| Crystal | Case | Theory | Remark | Result |
|---|---|---|---|---|
| amorphous In-Ga-Zn oxide (In:Ga:Zn = 3:2:1) | Zn atom (bonded to 5 O; 2.94 Å from the defect) at an O vacancy (charge 0; the missing O was bonded to 2 In, 1 Ga and 1 Zn; nearest metals Ga at 1.5 Å, In at 2.1 Å, In at 2.6 Å, Zn at 2.9 Å and Zn at 3.0 Å) | LAK on r²SCAN geometries | such values missed their lab check; a learned potential made the glass | C_Q(⁶⁷Zn) 31.2 MHz |
| hydroxylated (101) face of α-cristobalite SiO2 with 4.9 OH nm⁻² present as single silanols | loss peak (mostly the antisymmetric C-H stretch of CH3 bonded to Si) in the infrared difference spectrum (after less before, reacting groups only, field normal to the surface, 20 cm-1 line width) of the step O-SiMe3* + SiH(NMe2)3 → O-SiH(NMe2)2* + SiMe3(NMe2) (earlier: SiMe3(NMe2) binds at O-H and loses NMe2 as HNMe2), lateral cell size 1.6 nm² | r²SCAN+rVV10 | such values missed their lab check in r2SCAN+rVV10; the product may have lower forms | band position (harmonic approximation) 3099 cm^-1 |
| Si(001)-(2×1) slab with the remaining surface sites passivated by hydrogen | band of the rock of CH3 bonded to Si (2 modes per cell) at the reacting site after the step SiH3CH3(g) → SiH3* + CH3* (at the two atoms of one dimer (bare Si and bare Ge)), lateral cell size 2.4 nm² | PBEsol | not checked against measurements; the product may have lower forms | IR band intensity per simulation cell (electric field along the surface normal) 0.3 km/mol |
| intermediate in the aqueous cleavage of the Mo-N bond of MoO2(OH)-NHMoO2OH (a cluster model of the oxidised surface of a nitride of Mo) by HF with H3O⁺ | 3 further explicit waters, etchant at 1 mol/L, its parts already together, a path on which the metal first binds the new group; at this point: with the bond whole and a new group other than water on the metal | B3LYP-D4/C-PCM | - | Mo-N bond distance (bond to the leaving group) 2.163 Å; internuclear separation R(Mo–F) of the new bond 1.908 Å; angle θ between the newly formed bond and the bond to the leaving group (LG) 154 deg |